With LDA, we obtain for Pb2ZrTiO6 in I4/m (-0.8% biaxial strain in the (001) plane) a calculated minimum direct energy gap of 2.146 eV.